Calculated properties

HSE06 ΔSCF on r2SCAN+rVV10 geometries gives a Br atom (no bond to the surface; accepting 2 H bonds from N, accepting 2 H bonds from O) of reacted HBr (split into Br (with no bond to the surface) and H (on O)) on AlN(10-10), with one OH on each top Al and one H on each top N (coverage 1.08 per nm²) (remark: not checked against measurements; the surface is metastable, as it has a lower form; other products may be lower) a Br 3d5/2 BE shift (reference: Br attached to H in HBr vapor) of -4.48 eV.

RPBE ΔSCF on r2SCAN+rVV10 geometries gives a Br atom (bonded to Ti, and to Ti of the surface; one of 4 alike) of intact adsorbed TiBr4 on clean TiN(100) surface (coverage 0.86 per nm²) (remark: not checked against measurements) a Br 3d5/2 BE shift (after adding the work function of the surface without adsorbates, reference: Br attached to Ti in TiBr$_4$ vapor) of -3.87 eV.

PBEsol ΔSCF on r2SCAN+rVV10 geometries predicts that a Br atom (bonded to 2 La of the surface; accepting an H bond from O) of reacted HBr (split into Br (on La) and H (on O)) on bare hexagonal La2O3(0001) (coverage 0.83 per nm²) (remark: not checked against measurements; other products may be lower; a little less sure, as it converged slowly) has a Br 3d5/2 BE shift (reference: Br attached to H in HBr vapor) of -4.42 eV.

PBEsol ΔSCF on r2SCAN+rVV10 geometries gives a Br atom (bonded to H, and to Hf of the surface; donating an H bond to F) of intact adsorbed HBr on amorphous HfO$_2$ bearing 6.7 fluorine atoms per square nanometer (coverage 0.84 per nm²) (remark: not checked against measurements; one small patch, and a learned potential made the glass; the surface is metastable, as it has a lower form; at best metastable, as a reacted form is lower; a bond of the surface opens) a Br 3d5/2 BE shift (reference: Br attached to H in HBr vapor) of -1.62 eV.